First-principles data

Compound & Symmetry & Case & Method & Remark & Result \\
\hline
tetragonal BaSr2Nb3O9 & P4/mmm, #123 & -0.75% biaxial strain in the (001) plane & DFT (PBEsol) & doubtful & density of states within about 0.4 eV of the Fermi level 0.232 states/eV per atom; energy relative to the unstrained cell 1.964 meV/atom \\
monoclinic Hf3C2N & C2/m, #12 & - & vdW-DF-C09 & - & density of states within about 0.4 eV of the Fermi level 0.193 states/eV per atom \\
rhombohedral NbSiC2 & R3m, #160 & Pm order with 50% unlike pairs & DFT (PBE) & - & density of states within about 0.4 eV of the Fermi level 0.414 states/eV per atom; energy relative to the R3m order 0.000 meV/atom \\
tetragonal CoNi4Si10 & I4/m, #87 & +2% biaxial strain in the (001) plane, other dimensions held & DFT-LDA & - & density of states within about 0.4 eV of the Fermi level 0.255 states/eV per atom \\
cubic Mo4GaSe8 & - & - & PW91 & doubtful & density of states within about 0.4 eV of the Fermi level 0.382 states/eV per atom \\
eta-MgZn2 & P63/mmc, #194 & - & DFT (PBE) & doubtful & density of states within about 0.4 eV of the Fermi level 0.279 states/eV per atom \\
monoclinic ordered Ta2.5Nb2.5Ge3 & Cm, #8 & - & DFT (PBEsol) & - & density of states within about 0.4 eV of the Fermi level 0.398 states/eV per atom \\
orthorhombic Ti3MoSi8 & C222, #21 & +1% biaxial strain in the (001) plane & r2SCAN+rVV10 & - & density of states within about 0.4 eV of the Fermi level 0.294 states/eV per atom \\
Te & C2/m & - & r2SCAN meta-GGA & - & density of states within about 0.4 eV of the Fermi level 0.519 states/eV per atom \\
Hf3NbO8 & I-42m & - & DFT (PBE) & doubtful: the average over energy may be far from the value at the Fermi level itself, and can even change the other way & density of states within about 0.4 eV of the Fermi level 0.340 states/eV per atom \\
monoclinic ordered Hf0.5Ti0.5N & C2, #5 & -2.4% biaxial strain in the (001) plane & DFT (PBEsol) & - & density of states within about 0.4 eV of the Fermi level 0.371 states/eV per atom; energy relative to the unstrained cell 19.39 meV/atom; mean in-plane stress, positive in tension -12.82 GPa \\
hexagonal YMn3Nb3Ge6 & P6mm, #183 & +1.6% biaxial strain in the (0001) plane & r2SCAN meta-GGA & - & density of states within about 0.4 eV of the Fermi level 0.553 states/eV per atom; spin polarisation near the Fermi level -8.84 %; largest spin moment on one atom 2.994 μB \\
monoclinic PdAu4Cu3Sn4 & C2/m, #12 & +1.6% uniaxial strain along [010] & DFT-LDA & - & density of states within about 0.4 eV of the Fermi level 0.317 states/eV per atom; energy relative to the unstrained cell 1.744 meV/atom; uniaxial stress, positive in tension 1.866 GPa \\
Fe2PtNi & P4mm & +2% uniaxial strain along [001] & DFT (PBEsol) & - & density of states within about 0.4 eV of the Fermi level 0.810 states/eV per atom; spin polarisation near the Fermi level -41.85 %; largest spin moment on one atom 2.744 μB; energy relative to the unstrained cell 2.834 meV/atom; uniaxial stress, positive in tension 4.085 GPa \\
cubic LaSi2 & P4132, #213 & - & PBE+D3(BJ) & - & density of states within about 0.4 eV of the Fermi level 0.682 states/eV per atom \\
orthorhombic NbW2MoSe8 & Pmm2, #25 & +1.5% biaxial strain in the (010) plane & DFT (PBE) & doubtful: the average over energy may be far from the value at the Fermi level itself, and can even change the other way & density of states within about 0.4 eV of the Fermi level 0.251 states/eV per atom \\
tetragonal Nb3ZrO8 & I-42m, #121 & -0.75% biaxial strain in the (110) plane & DFT (PBEsol) & doubtful & density of states within about 0.4 eV of the Fermi level 0.732 states/eV per atom \\
orthorhombic VMnZn & Ama2, #40 & - & DFT (PBE) & - & density of states within about 0.4 eV of the Fermi level 0.907 states/eV per atom \\
cubic IrO2 & Pa-3, #205 & - & DFT (PBEsol) & doubtful & density of states within about 0.4 eV of the Fermi level 0.608 states/eV per atom \\
hexagonal VMo2N3 & P-6m2, #187 & - & DFT (PBE) & - & density of states within about 0.4 eV of the Fermi level 0.490 states/eV per atom \\
orthorhombic HfZr2GeS8 & Pmm2, #25 & - & DFT (PBE) & - & density of states within about 0.4 eV of the Fermi level 0.350 states/eV per atom \\
orthorhombic NbWS3Te & Pmm2, #25 & - & PBE+D3(BJ) & - & density of states within about 0.4 eV of the Fermi level 0.454 states/eV per atom \\
orthorhombic NiNb2S5 & Cmcm, #63 & -0.75% biaxial strain in the (010) plane & DFT-LDA & - & density of states within about 0.4 eV of the Fermi level 0.291 states/eV per atom \\
monoclinic Au2CuSn3 & C2/m, #12 & +0.5% biaxial strain in the (001) plane & DFT (PBE) & - & density of states within about 0.4 eV of the Fermi level 0.387 states/eV per atom; energy relative to the unstrained cell 0.241 meV/atom; mean in-plane stress, positive in tension 0.492 GPa \\
hexagonal Zr5Sn3 & P63/mcm, #193 & - & DFT (PBEsol) & - & density of states within about 0.4 eV of the Fermi level 0.628 states/eV per atom \\
trigonal ZrNb3C2N2 & P-3m1, #164 & P-3m1 order with 25% unlike pairs & DFT (PBEsol) & - & density of states within about 0.4 eV of the Fermi level 0.355 states/eV per atom; energy relative to the P3m1 order -0.549 meV/atom \\
InCuS & Pma2 & - & rVV10 & - & density of states within about 0.4 eV of the Fermi level 0.205 states/eV per atom \\
orthorhombic NiFe7B4 & Cmm2, #35 & - & DFT (PBEsol) & - & density of states within about 0.4 eV of the Fermi level 0.819 states/eV per atom; spin polarisation near the Fermi level -11.82 %; largest spin moment on one atom 1.864 μB \\
Ti3W3C5 & Cm & - & optB88-vdW & - & density of states within about 0.4 eV of the Fermi level 0.364 states/eV per atom \\
monoclinic TeMoO6 & P21/m, #11 & - & revTPSS & doubtful & density of states within about 0.4 eV of the Fermi level 0.121 states/eV per atom \\
orthorhombic SbB7N8 & Amm2, #38 & - & DFT-LDA & doubtful & density of states within about 0.4 eV of the Fermi level 0.169 states/eV per atom \\
MgCo3Ni3Sn6 & Cmm2 & -0.8% biaxial strain in the (001) plane & DFT (PBEsol) & - & density of states within about 0.4 eV of the Fermi level 0.591 states/eV per atom; spin polarisation near the Fermi level -5.79 %; largest spin moment on one atom 0.452 μB; energy relative to the unstrained cell 1.747 meV/atom; mean in-plane stress, positive in tension -2.127 GPa \\